| Crystal | Symmetry | Case | Theory | Remark | Result |
|---|---|---|---|---|---|
| amorphous InZnO_x (In/Zn = 5/1) | - | In atom (bonded to 6 O; 3.67 Å from the defect) at an O vacancy (charge +2; the missing O was bonded to 1 In and 2 Zn; nearest metals Zn at 2.0 Å, Zn at 2.1 Å, In at 2.3 Å, Zn at 3.2 Å and In at 3.6 Å) | r²SCAN | such values missed their lab check, which had only other elements; a learned potential made the glass | quadrupole coupling constant C_Q of ¹¹⁵In 215 MHz; quadrupole asymmetry parameter η 0.47 |
| Si0.5Ge0.5(100) with Si–OH and Ge–H on every dimer, alternating sides along the dimer row | - | Xe atom (no bond to the surface) of reacted XeF2 (split into Xe (with no bond to the surface), F (on Ge) and F (on Si)), at a coverage of 0.82/nm² | PBEsol ΔSCF on r²SCAN+rVV10 geometries | not checked against measurements; one random arrangement of the alloy; other products may be lower | Xe 3d5/2 core-level shift with respect to Xe bound to 2 F atoms in gaseous XeF2 -4.16 eV |
| C_O-H complex near the amorphous Al2O3/bixbyite In2O3(001) interface | - | 2.5 Å past interface 1 into the bixbyite In2O3 | TASK | one site in one model; a metastable level in HSE06; the passivant doesn't stay bonded at the defect; includes a wider rearrangement of the stack; its depth differs with its charge; the same calculation in HSE06 missed its lab check | ε(+5/+4) above EV of bixbyite In2O3 1.93 eV; ε(+4/+3) above EV of bixbyite In2O3 0.78 eV |
| bilayer of GaSe-type GaInS2 (S-In-Ga-S from the bottom) on SnS2 in AbC BaaB stacking | - | sites labeled bottom to top, uppercase for anions and lowercase for cations, strained to the same lattice parameter | optB86b-vdW | not checked against measurements | valence band maximum with respect to the top-surface vacuum level -6.240 eV; conduction band minimum relative to the top vacuum level -5.097 eV |
| Al1 C1 Ti2 | P63/mmc, hexagonal | diffusion of interstitial P | RPBE on rescaled r²SCAN geometries | not checked against measurements | migration barrier for 3D diffusion without ZPE correction 5.02 eV; Em for 3D diffusion (incl. r2SCAN ZPE) 5.02 eV |
| amorphous GaZnO_x (Ga/Zn = 5/1) | - | O atom (neighbours Ga at 1.86 Å (which has 4 O), Ga at 1.89 Å (4 O), Zn at 1.99 Å (4 O); 2.47 Å from the defect) at an O vacancy (charge +2; the missing O was bonded to 2 Ga and 1 Zn; nearest metals Zn at 2.1 Å, Ga at 2.4 Å, Ga at 2.6 Å, Ga at 2.9 Å and Ga at 3.2 Å) | LAK with a full core hole on r²SCAN geometries | such values missed their lab check; a learned potential made the glass | chemical shift of the O K absorption edge onset vs. the same atom with the defect absent -0.01 eV; change in oxygen K-edge X-ray absorption centroid energy from that of the same atom without the defect -0.39 eV |
| *CHCHCCH(O)CH2CH2CC + *O → *CCHCCH(O)CH2CH2CC + *OH on Ir(100) | - | - | r²SCAN+rVV10//rev-vdW-DF2 | the same calculation in rev-vdW-DF2 missed its lab check | ETS − EIS, with the reactants adsorbed separately as the initial state 0.85 eV |
| nitrided SiO2/4H-SiC (polar faces) | - | C atom (bonded to 4 Si at 1.86 to 1.92 Å; 2.4 Å from the defect's centre; 3.3 Å into the 4H-SiC from the interface at the C face (000-1) of 4H-SiC) at interstitial H (charge -1; 2.1 Å into the 4H-SiC from the interface at the C face (000-1) of 4H-SiC) in a stack | HSE06 | one small model of the interface | IAO partial charge on C in the ground state -1.07 e |
| amorphous SiO2 surface carrying 4.1 × 10¹⁴ OH/cm² | - | band of the O-C stretch of CH3 bonded to O (mixed with the Si-O stretch of O bonded to C and Si; 3 modes per cell) at the reacting site after the step O-H* + Si(nPr)(OMe)3 → O-Si(OMe)3* + C3H8, cell covering 1.5 square nanometres | PBEsol | not checked against measurements; one small patch, and a learned potential made the glass; the product may have lower forms | IR intensity per cell with the field normal to the surface 270 km/mol |
| aqueous cleavage of the Si-H bond of Si-H at a corner of a ten-atom cage cut from silicon and capped with H, as on a (111) face (a cluster model of silicon) by water (helped by H3PO4) | - | 1 M etchant, 3 more waters treated explicitly, direct channel with no intermediate adduct, distinct from the lowest-lying path found | LC-ωPBE-D3(BJ)/SMD//B3LYP-D4 | this method missed its lab check | Gibbs free energy of activation ΔG‡ at 25 °C for the greatest climb from the reactants or any previously reached minimum 166.4 kJ mol⁻¹ |
| single Fe adatom at a type-A step edge (square microfacet) of Rh(111) | - | - | transition-state theory on RPBE with PBEsol's prefactor | the same calculation in r2SCAN+rVV10 missed its lab check on barriers | on-terrace surface-diffusion hopping rate per path at 25 °C 2.2e+09 s⁻¹; on-terrace surface-diffusion hopping rate per path at 100 °C 9.3e+09 s⁻¹; on-terrace surface-diffusion hopping rate per path at 250 °C 4.8e+10 s⁻¹; on-terrace surface-diffusion hopping rate per path at 400 °C 1.2e+11 s⁻¹ |
| 4H-silicon carbide | - | C–O complex (C_Si–O_C), 4H polytype, charge +1, Cs symmetry, local vibrational mode: the highest of 3, mostly of atoms other than the defect's C and O, in a phonon gap | r²SCAN | - | mode KE fraction on a C neighbor at 1.58 Å from the defect C (lower value of 2 such neighbors) 0.02 |
| monoclinic ZrO2 | P21/c | Al on Zr's site next to Ge on Zr's site, charge 0, spin 1/2, about C1 symmetry, nucleus: Zr with 7 O at 2.03 to 2.29 Å, 2.21 Å from the atom with the most spin | HSE06 | a lower, rearranged state exists; the isotropic part lacks core polarization | axial hyperfine parameter b of ⁹¹Zr (defined by A∥ = a + 2b) -0.94 MHz |
| single In-for-Al substitution in the surface plane of RuAl(110) with mixed Al/Ru termination | - | - | rev-vdW-DF2 | this method missed its lab check on pure metals | reaction energy of In-for-Al substitution by InH3 gas, with 3/2 H2(g) and solid Al as by-products -1.44 eV; solute segregation energy (zero at the corresponding site 4.2 Å deep, negative where this site is more stable) -1.39 eV |
| atomic F on O-precovered Ru(0001) (3.9 O/nm²) | - | 1.02 nm² of surface per periodic cell | optB88-vdW//rev-vdW-DF2 | the same calculation in rev-vdW-DF2 missed its lab check on clean surfaces | energy of adsorption (negative = exothermic) -4.18 eV; adsorption energy penalty vs. the clean surface (positive = weaker binding) 0.07 eV |
| equilibrium [Co(SO4)(H2O)5]⁺ + SO4²⁻ ⇌ [Co(SO4)2(H2O)4]⁻ + H2O in aqueous solution | - | ligand, in any protonation state: sulfate | PBE0-D3(BJ)/SMD//B3LYP-D4 with no outer waters | the same calculation in ωB97M-V/SMD missed its lab check; the method's mean absolute error on like measurements is 10.0 log units | decadic logarithm of the complexation constant at 25 °C 16.4 |
| amorphous InGaO_x (In/Ga = 2/1) | - | nearest metal to an H on metal at an O vacancy holding one H (charge +1) | HSE06 ΔSCF on r²SCAN geometries | not checked against measurements; a learned potential made the glass; without the cell's charged background, about 0.2 eV higher per unit of positive charge; some sites include a lasting rearrangement of the glass | avg. ΔBE(In 3d) (10 In sites, vs. mean In BE of the defect-free film) 0.19 eV; In 3d BE shift vs. the defect-free film's In mean (lowest of 10 In sites) -0.35 eV; XPS binding-energy shift of In 3d from the indium average in the defect-free film (highest value among 10 sites where the probed atom is In) 0.55 eV; In 3d core-level binding energy shift relative to the In average in the defect-free film, averaged over the 3 sites bonded to 4 O and 1 H 0.20 eV; In 3d core-level binding energy shift relative to the In average in the defect-free film, averaged over the 5 sites bonded to 5 O and 1 H 0.27 eV |
| wurtzite aluminum nitride | - | O–Zr complex (O_N–Zr_Al), charge 0, spin 1, about Cs symmetry, nucleus: Al with 4 N at 1.84 to 1.90 Å, 3.26 Å from the atom with the most spin, mean of 2 alike | HSE06 | the ground state is unsure; the sign means little, as η is near 1 | quadrupole coupling constant CQ(²⁷Al) -2.59 MHz; η 0.98 |
| beta-gallium(III) oxide | - | Ti–vacancy complex (Ti_Ga–V_Ga), minimum-energy configuration at every charge state | r²SCAN | not checked against measurements | Ω_rel for q = -2 with EF at the valence-band maximum 2.9 Å3; V_rel (q = -2, EF = CBM) -11.5 Å3; slope of defect formation energy vs. (001) biaxial tensile strain, charge state -2, Fermi level at VBM 38 meV/%; dE_f/dε (uniaxial stress ∥ [100], tensile ε > 0, q = -2, EF = E_VBM) -85 meV/% |
| baddeleyite-type hafnia | - | S–S complex (S_O–S_O), charge +1, spin 1/2, on the O site with 3 Hf at a mean 2.08 Å and the O site with 3 Hf at a mean 2.08 Å, about C1 symmetry, nucleus: O with 4 Hf at 2.08 to 2.27 Å, 6.97 Å from the atom with the most spin | HSE06 | this charge is never the stable one | site-projected net spin of p character (PAW sphere) 0.007 electrons |
| amorphous InZnO_x (In/Zn = 1/2) | - | O atom (of a hydroxyl; neighbours Zn at 2.01 Å (which has 4 O), Zn at 2.11 Å (4 O), In at 2.21 Å (6 O); H at 0.975 Å; 0.98 Å from the defect) at interstitial H (charge -1; as a hydroxyl; nearest metals In at 2.4 Å, Zn at 2.5 Å, Zn at 2.5 Å, In at 2.6 Å and Zn at 3.4 Å) | HSE06 ΔSCF on r²SCAN geometries | a learned potential made the glass; it may ionize in a larger cell; metals trap two of the electrons, and in HSE06 such forms are almost never as stable as charge +1; without the cell's charged background, about 0.2 eV higher per unit of positive charge | O 1s chemical shift in binding energy, referenced to the average of all O sites in the defect-free film 1.73 eV |
| hydrogen interstitial (H_i) in amorphous In-Sn oxide with In:Sn = 5:1 | - | 155-atom cell, configuration 2, Fermi energy at the conduction band edge, ½H2 reference | HSE06 (relaxed in HSE06) | a learned potential made the glass; the activation energy is too high, to judge by measurements on In-Ga-Zn oxides | E_f + Em (lowest formation energy, long-range migration barrier), q = +1 -0.37 eV |
| Ag at the coincidence interface of Ru(0001) with N-terminated TiN(111) | - | one solute atom per 1.01 nm², matched at 16:13 surface cells, rotated by 13.9°, TiN strained by 0.3% and 0.3% | r²SCAN | not checked against measurements; an idealized interface, with no sites tried inside the TiN | solute free-surface segregation energy, Ru fracture surface vs bulk Ru substitutional site (negative if favourable) -1.91 eV |
| individual Ti adatom at the Cu(111) B-step with triangular microfacets | - | - | PBEsol | the same calculation in r2SCAN+rVV10 missed its lab check on barriers | Ed on the upper terrace (hop mechanism) 0.025 eV; activation energy for adatom hopping along the foot of the step 0.219 eV; energy barrier for an adatom at the upper step edge to hop down to the lower terrace 0.893 eV; Schwoebel barrier for hopping over the step edge (descent saddle less terrace saddle) 0.868 eV; interlayer diffusion barrier by the exchange (push-out) mechanism, from the upper step edge 0.081 eV; Ehrlich-Schwoebel (ES) barrier, exchange mechanism, as descent saddle minus terrace saddle 0.056 eV |
| ligand-exchange pathway from WHBr4 + SiH4 to WH2Br3 + SiH3Br in the gas phase | - | - | CCSD(T)//ωB97X-D3(BJ) | not checked against measurements; strong spin-orbit coupling is left out | 298 K reaction enthalpy -2.7 kJ mol⁻¹ |
| Si(OSiH3)(OH)2-CH3 Si-C bond oxidation by H2O2/F⁻(aq), cluster model of low-k organosilicate glass | - | 3 extra explicit H2O, preassociated etchant at 1 mol/L, multistep oxidation | ωB97M-V/SMD//B3LYP-D4 | this method missed its lab check | ΔG(separated reactants → reactant complex) at 25 °C 7.8 kJ mol⁻¹; first transition-state free energy with respect to infinitely separated reactants (silicon–oxygen bond formation and hydrogen transfer, 25 °C) 75.4 kJ mol⁻¹; ΔG(INT) vs. separated reactants (adduct, 25 °C) 64.9 kJ mol⁻¹; Gibbs energy of the second transition state relative to the separated reactants (C-O forms, Si-C breaks, O-O breaks and 2 H transfers, 25 °C) 159.4 kJ/mol; relative free energy of the product complex (PC) at 25 °C, with the sum of the isolated reactants set to zero -332.0 kJ mol⁻¹ |
| a shorted capacitor of wurtzite Al0.67Sc0.33N (0001) between Pt(111) electrodes | - | 8 cation planes thick, ordered alloy with zigzag chains of the rarer cation, fcc Pt strained to fit the film, abrupt single-domain model, with 1 N removed and 1 O added for each outermost cation at its top interface, polarized away from the top interface | spin-polarized r²SCAN+rVV10 on geometries relaxed without spin | the same calculation in HSE06 missed its lab check | φBn at the interface where P points from the electrode into the film 1.78 eV; EC − EF at the interface that the polarisation points towards 2.18 eV; hole injection barrier at the electrode from which the polarization points away 1.61 eV; Φp (P pointing toward the interface) 1.20 eV |
| short-circuited Ru(0001)/Pca2_1-Hf0.5Zr0.5O2(111)/Ru(0001) heterostructure | - | 6 cation planes thick, ordered alloy, hcp Ru strained to fit the film, abrupt single-domain model, polarization counted from cubic fluorite, with Hf in place of all the outermost cations at its top interface, polarized away from the top interface, at the interface that the polarization points toward | r²SCAN+rVV10 | not checked against measurements | surface density of contacts between the film's Hf and the electrode's Ru 13.3 per nm²; shortest contact distance between film Hf and electrode Ru atoms 2.99 Å; mean contact distance between the film's hafnium and the electrode's ruthenium atoms 3.29 Å |
| transition state of the gas-phase silylation Ni(acac)2 + SiH2Cl2 → Ni(SiHCl2)(acac) + Hacac | - | triplet path; Hacac: acetylacetone (enol), acac: acetylacetonate | ωB97X-D3(BJ) | - | Ni-O distance (breaking bond) 1.98 Å; Ni-O Mayer bond order (breaking bond) 0.72; H-Si distance (breaking bond) 1.86 Å; H-Si Mayer bond order (breaking bond) 0.36; Ni-Si distance (forming bond) 2.49 Å; Mayer's bond order for the nascent nickel-silicon bond 0.55 |
| W(NtBu)2(NMe2)2 adsorbed on bare wurtzite ZnO(10-10) | - | 0.54 intact molecules per nm² | r²SCAN+rVV10 | not checked against measurements | adsorption energy, defined as E(adsorbate/surface) − E(surface) − E(free adsorbate) -3.42 eV |
| reaction 3 HfI4(g) + 4 NH3(g) → Hf3N4(s) + 12 HI(g) | - | - | RPBE//rev-vdW-DF2 | this method missed its lab check, putting depositions too far uphill | electronic energy of reaction 8.97 eV; ΔG_rxn (200 °C, each gas at 1 bar) 4.91 eV; ΔG_rxn (300 °C, each gas at 1 bar) 4.38 eV; ΔG_rxn (400 °C, each gas at 1 bar) 3.85 eV |
| single H atom adsorbed on clean MgO(100) | - | - | r²SCAN+rVV10 | - | d_min(adatom–O) at the lowest-energy adsorption site 1.01 Å; height h at the preferred adsorption site, above the top atom of the clean surface 1.14 Å; Bader charge at the preferred adsorption site 0.20 e; magnitude of the adatom's Hirshfeld magnetic moment (spin only) at the lowest-energy site 0.19 Bohr magnetons |